compound & space group & method & result \\
\hline
Cs2Pa(BO3)2 & R-3m & r²SCAN & cell volume per atom 17.1 Å3/atom \\
Cs2Tl3InBr6 & C2/m & r²SCAN+rVV10 & electron DOS mass mde 1.4 m_e; effective density of states for electrons at T = 300 K 4.1e+19 cm^-3; ΔE to next CB 0.45 eV; hole mass 0.84 m_e; hole DOS effective mass 1.9 m_e; effective valence band density of states (300 K) 6.5e+19 cm^-3 \\
CaSn4Te5 (calcium tin telluride) & I4/mmm & r²SCAN+rVV10 & average Bader volume of Ca 14.9 Å^3; average Bader volume of Sn 25.8 Å^3; average Bader volume of Te 40.2 Å^3 \\
RbTl2CdCl5 & Immm & HSE & calculated minimum direct band gap 4.17 eV; calculated fundamental gap including spin–orbit effects 3.92 eV; calculated min. direct gap (incl. SOC) 4.04 eV \\
Li4Ba & P63/mmc & r²SCAN & electron count per formula unit in the interstitial region 4.05 \\
yttrium metaborate (YB3O6) & Pca2_1 & r²SCAN shifted to the HSE06 gap & long-wavelength index of refraction 1.79; optical dielectric constant 3.19; optical constant n at 589 nm 1.80; zero-frequency electronic birefringence Δn(0) 0.019; Δn(589 nm) 0.020; νd 76 \\
Rb2Pu3TiO12 (rubidium plutonium titanium oxide) & R-3m & r²SCAN & E_f -2.65 eV/atom \\
C10H12Se4 & P21/c & r²SCAN+rVV10 shifted to the HSE06 gap & long-wavelength index of refraction 1.94; optical dielectric constant 3.78; optical constant n at 589 nm 2.01; zero-frequency electronic birefringence Δn(0) 0.360; Δn(589 nm) 0.417; νd 20 \\